DFT results

* N2SnSr (I-42d): PET-OMat-S+D3(BJ) (machine-learned potential) V/N 17.0 Å3/atom
* AgRh2V (Ama2): r2SCAN crystallographic density Dx 10.62 g cm⁻³, average nearest-neighbour interatomic distance 2.604 Å, a 4.370 Å, lattice parameter b 9.641 Å, lattice parameter c 5.415 Å, average distance from the Ag site to its 12 nearest neighbors 2.740 Å
* PrCrO3 (R-3c): PBEsol near-Fermi-level density of states (DOS, window half-width ≈ 0.2 eV) 1.574 states/eV per atom, electron spin polarization in an energy window around EF 99.28 %, largest local magnetic moment (spin contribution) 2.245 Bohr magnetons [experiment: PrCrO3 (orthorhombic perovskite, Pnma): ordered moment 2.5 μB (for Cr, neutron diffraction)]
* ordered ScP0.25Sb0.75 (Cmmm): r2SCAN near-Fermi-level density of states (DOS, window half-width ≈ 0.2 eV) 0.150 states/eV per atom
* Ag2Ca3Zn (P4/mmm): PBEsol K0 40 GPa
* Au2LaSb2Sr (P-3m1): r2SCAN intrinsic resistivity at 300 K 177.2 μΩ cm
* ordered RbCaAs0.5Sb0.5 (P4mm): PET-MAD-S 1.6 (machine-learned potential) G_VRH 12.00 GPa, VRH Young's modulus 30.17 GPa, stiffness matrix element C11 45.37 GPa, stiffness matrix element C12 3.39 GPa, stiffness matrix element C13 14.25 GPa, stiffness matrix element C33 32.20 GPa
* AlGaSe5 (I-4): AM05 (remark: doubtful) electron effective mass 0.23 m_e
* CrIn2O8Sb (Cmmm), fixed MoIn2SbO8 cell: r2SCAN lowest optical phonon frequency at Γ (imaginary shown as negative) -56.22 cm⁻¹
* CsCuF6Fr2 (Fm-3m): LDA (remark: doubtful) electron effective mass 1.62 m_e
* Ge2Mo3Nb3Si (P-62m): r2SCAN ρab (phonon-limited, 300 K) 100.2 μΩ cm, ρph(300 K) along c 40.59 μΩ cm, λ 0.345, mean free path of electrons at 300 K 4.849 nm
* ordered Cd0.5Zn0.5Se0.5Te0.5 (Pmm2): r²SCAN+D3(BJ)-ATM V/N 28.3 Å3/atom